Task: estimate the r2SCAN+rVV10 result for a neutral Zn atom on In's site in H-covered 2×2 InP(001) surface (each dimer carrying one hydrogen atom, supercell area 1.39 nm²) (remark: this method missed its lab check; a carrier lies partly on the slab's underside).
Answer: segregation energy from the tenth atomic layer to the second atomic layer (negative if favourable) -0.11 eV, segregation energy from the tenth atomic layer to the fourth atomic layer (negative if favourable) -0.17 eV, segregation energy from the tenth atomic layer to the sixth atomic layer (negative if favourable) -0.04 eV and segregation energy from the tenth atomic layer to the eighth atomic layer (negative if favourable) -0.03 eV